| Formula | Space group | lab value | Functional | Lowest optical phonon at the zone centre (negative if imaginary) [cm⁻¹] | Resistivity from phonons at 300 K (in the basal plane) [μΩ cm] | Resistivity from phonons at 300 K (along c) [μΩ cm] | Electron-phonon coupling constant λ | Electrons' mean free path at 300 K [nm] |
|---|---|---|---|---|---|---|---|---|
| TaN | P63/mmc | TaN (hexagonal): resistivity 135 μΩ cm (293 K); TaN (phase not stated): resistivity 135 μΩ cm (298 K, conductivity) | PBEsol | 121.8 | 24.13 | 15.60 | 0.183 | 15.27 |